First-principles data

[harmonic transition-state theory on rev-vdW-DF2] O-transfer step from adsorbed CO2 to the Mo(321) surface, CO2* → CO* + O* (remark: this method missed its lab check on barriers): log₁₀ of the forward rate constant kf (s⁻¹) at 200 °C = 8.7, log₁₀ of the forward rate constant kf (s⁻¹) at 300 °C = 9.5, log₁₀ of the forward rate constant kf (s⁻¹) at 400 °C = 10.0, log10 kb (s⁻¹ per site, unit coverages) at 300 °C = -2.0, common logarithm of the reaction probability per molecule striking the surface from the gas at 300 °C = 0.0